With r2SCAN meta-GGA, we obtain for ScB2C2 (Pbam) a permittivity at 633 nm (ε1) of 2.3 and a permittivity at 633 nm (ε2) of 6.1.

Calculations on Al2W3V3 (R32, no. 155) with r2SCAN meta-GGA yield a permittivity at 633 nm (ε1) of 3.0 and a permittivity at 633 nm (ε2) of 31.

Calculations on ScZrFeCo (F-43m) with r2SCAN meta-GGA yield a permittivity at 633 nm (ε1) of 0.23 and a permittivity at 633 nm (ε2) of 23.

With r2SCAN meta-GGA, we obtain for CoMnAs2 (P-3m1, no. 164) a permittivity at 633 nm (ε1) of -0.99 and a permittivity at 633 nm (ε2) of 21.